Compound & System & Theory & C$_{Q}$(⁶⁹Ga) [MHz] & ∫(ρ↑ − ρ↓) dV over the atom's Voronoi cell [electrons] \\
\hline
α-gallium nitride & nearest-neighbor Ca$_\text{Ga}$–Cd$_\text{Ga}$ pair, charge -1, spin 1/2, about Cs symmetry, nucleus: Ga with 4 N at 1.90 to 1.96 Å, 3.55 Å from the atom with the most spin, mean of 2 alike & PBEsol on HSE06 geometries & -11.3 & -0.001 \\
monoclinic gallium oxide & Re$_\text{Ga}$, charge +2, spin 1, on the Ga site with 6 O at a mean 2.00 Å, about C1 symmetry, nucleus: Ga with 6 O at 1.90 to 2.18 Å, 3.14 Å from the atom with the most spin & r2SCAN on HSE06 geometries & 11.9 & 0.013 \\